Task: estimate the PET-OMat-S (machine-learned potential) result for wurtzite-derived Zn2PN3 (-2% axial strain in the [100] direction).
Answer: energy relative to the unstrained cell 3.380 meV/atom and uniaxial stress, positive in tension -5.070 GPa

Task: estimate the DFT-PBEsol result for C54 RuAl2 ((100) biaxial strain, ε = -0.5%).
Answer: energy relative to the unstrained cell 0.875 meV/atom and mean in-plane stress, positive in tension -2.065 GPa

Task: estimate the DFT-PBEsol result for K2Li2SnTe4 [No. 42] ((001) biaxial strain, ε = +2.4%).
Answer: energy relative to the unstrained cell 4.505 meV/atom and mean in-plane stress, positive in tension 0.937 GPa

Task: estimate the PET-OMat-S (machine-learned potential) result for MgVO3 [No. 63] ((100) biaxial strain, ε = +0.8%).
Answer: energy relative to the unstrained cell 1.416 meV/atom and mean in-plane stress, positive in tension 1.934 GPa